Calculated properties

Ag₂Al₂SSe₃ (space group C2), (100) face, slab thickness = 5.4 Å by evGW0@r²SCAN → calculated Eg 4.28 eV
AlB2-type scandium diboride, (101̄1) face, slab thickness = 8.5 Å by DFT-HSE06 → calculated Eg 0.00 eV; vs measured: bulk ScB2 (P6/mmm): band gap 0 eV (a metal, no gap)
Ta₈Nb₃ (space group C2/m) by DFT-HSE06 → calculated Eg 0.00 eV
Al₃In₂As₂Sb₃ (space group Cm) by GW (G0W0 from HSE06) → calculated Eg 1.51 eV
iridium, (0001) film, around 13 angstroms thick, outermost iridium swapped out for ruthenium by DFT-HSE06 → calculated Eg 0.00 eV
Hf3O (space group P6322), (11-20) surface, 11.0 Å film by r²SCAN+D3(BJ) → calculated Eg 0.00 eV
Co₂NiCu₃ (space group P3m1), (112̄0) face, slab thickness = 3.7 Å by DFT-PBEsol → calculated Eg 0.00 eV
K₂BeO₂ (space group P2₁/c) by rev-vdW-DF2 → calculated Eg 3.10 eV
Li₂CuSn₂, (001) film, around 10 angstroms thick, outermost lithium swapped out for zinc by HISS → calculated Eg 0.00 eV
SrTe₃ (space group P4̄2₁m), (100) face, slab thickness = 7.8 Å by DFT-HSE06 → calculated Eg 1.77 eV
In4NP2As (space group Cm), (010) surface, 6.0 Å film by DFT-HSE06 → calculated Eg 1.33 eV
Sc₃Ir₂Ga₄, (001) film, thickness t ≈ 14 Å (ordered-cell indices), Al substitution at the outermost Ga sites by DFT-PBEsol → calculated Eg 0.00 eV
Al₃BAs₄ (space group Cm) by rev-vdW-DF2 → calculated Eg 0.76 eV
RhPdGa (space group I4mm) by DFT-PBEsol → calculated Eg 0.00 eV
rocksalt uranium antimonide by DFT-HSE06 → calculated Eg 0.00 eV; vs measured: band gap 0 eV (NaCl type, metallic, no gap)
Ba₄LaO₅ (space group I4) by DFT-HSE06 → calculated Eg 0.00 eV